Computed values

According to HSE06 hybrid DFT, tetragonal ordered InP0.6As0.4(100) surface [#119] (8.4 Å film) has an EA of 3.7 eV.
At the PBE+D4 level, the (11-20) surface of InGaPAs [R3m] (10.3 Å film) shows an EA of 4.1 eV.
According to r2SCAN meta-GGA, a (100)-oriented film of BaHCl (about 9 Å thick, with Pb for the outermost Ba) has an EA of 2.6 eV.
According to SCAN, a two-dimensional (2D) nanosheet of Ga3Se2S has an EA of 3.8 eV.
At the DFT (PBE) level, tetragonal Rb5H4Cl(001) surface [#139] (9.3 Å film) shows an EA of 0.9 eV.
At the r2SCAN meta-GGA level, tetragonal SrRu2As2(100) surface [#139] (4.2 Å film) shows an EA of 4.5 eV.
At the DFT (PBEsol) level, rhombohedral AlInO3(11-20) surface [#161] (5.2 Å film) shows an EA of 4.8 eV.
According to DFT (PBEsol), the (001) facet of galena (PbS) [#225] (11.8 Å film) has an EA of 3.3 eV. Measurements on PbS (Fm-3m) find an electron affinity of 4.6 eV (300 K).
According to DFT-LDA, the (110) surface of ScAlN2 [P4/mmm] (12.9 Å film) has an EA of 2.8 eV.
At the rev-vdW-DF2 level, a sheet of GeSb2Se2Te2 [R3m] (1 layer) (remark: doubtful) shows an EA of 4.3 eV.
According to rSCAN, thortveitite-type Cd2V2O7(110) surface (10.9 Å film) has an EA of 4.6 eV.
According to HSE06@PBE, zinc-blende Si0.5Ge0.5(110) surface [#216] (15.9 Å film, hydrogen-capped) has an EA of 3.3 eV.
According to DFT (PBE), cristobalite-type BAsO4(100) surface (9.0 Å film) has an EA of 5.2 eV.
At the PBE+D3(BJ) level, hexagonal ordered Sr0.5Ca0.5O(11-20) surface [#187] (3.4 Å film) shows an EA of 1.1 eV.
At the r2SCAN meta-GGA level, the (010) surface of In2AlP2Sb [Imm2] (10.7 Å film) shows an EA of 4.1 eV.
According to WC, hexagonal BaS(11-20) surface [#194] (10.9 Å film) has an EA of 1.9 eV. Measurements on BaS (cubic, Fm-3m) find an electron affinity of 0.84 eV (800 K).
At the r2SCAN meta-GGA level, wurtzite MgO(11-20) surface (5.0 Å film) shows an EA of 2.2 eV. Measurements on MgO (rocksalt, Fm-3m) find an electron affinity of 0.85 eV (300 K).
According to DFT-LDA, the (10-10) surface of Al2S3 [R-3c] (7.0 Å film) has an EA of 4.1 eV.
At the r2SCAN meta-GGA level, a (11-20)-oriented film of SrPbCl4 (about 8 Å thick ({110} on the underlying cubic axes)) shows an EA of 2.5 eV.
At the revPBE+D3 level, tetragonal Ga2AlPAs2(100) surface [#119] (5.9 Å film) shows an EA of 4.8 eV.
At the DFT (PBE) level, monoclinic Si2COS(010) surface [#9] (6.2 Å film) shows an EA of 2.5 eV.
According to DFT (PBEsol), rhombohedral ordered In0.5Al0.5Sb(11-20) surface [#160] (11.1 Å film) has an EA of 4.0 eV.
According to DFT (PBE), trigonal BaSr2O3(10-10) surface [#164] (6.4 Å film) has an EA of 0.8 eV.
According to PBE+D3(BJ), a two-dimensional (2D) nanosheet of 4H-SnS2 [#186] (3 layers) has an EA of 5.3 eV. Experimentally, SnS2 (P-3m1) has an electron affinity of 4.16 eV (single crystal, 300 K, slight surface contamination, possible band bending, XPS and IPES).
At the DFT-LDA level, the (010) surface of GeSiO4 [Cmmm] (6.1 Å film) shows an EA of 5.8 eV.
At the revPBE level, orthorhombic TaVO5(100) surface [#31] (3.8 Å film) shows an EA of 4.4 eV.
At the DFT (PBEsol) level, alpha-quartz SiO2(0001) surface [#152] (7.3 Å film) shows an EA of 4.9 eV. Measurements on SiO2 (amorphous) find an electron affinity of 0.9 eV (298 K).
According to DFT (PBE), a sheet of PtSSe (remark: doubtful) has an EA of 4.1 eV.
According to PBE+D3(BJ), a two-dimensional (2D) nanosheet of rhombohedral ordered GaTe0.5Se0.5 [#160] (1 layer) (remark: doubtful) has an EA of 3.8 eV.
According to r2SCAN meta-GGA, the (11-20) surface of Al5P3N2 [R3m] (5.4 Å film) has an EA of 4.5 eV.
At the HSE06@PBE level, trigonal ordered In0.25Ga0.25Al0.5P(11-20) surface [#156] (5.9 Å film) shows an EA of 4.2 eV.
At the DFT (PBE) level, monoclinic NaBiO2(001) surface [#15] (7.2 Å film) shows an EA of 3.0 eV.